formula & symmetry & functional & result \\
\hline
ordered InAs$_{0.2}$Sb$_{0.8}$ & R3m, No. 160 & revTPSS & calculated energy gap 0.0 eV \\
ZnIn2SnO6 & R3 & DFT-PBEsol & E$_{f}$ -1.6 eV atom⁻¹ \\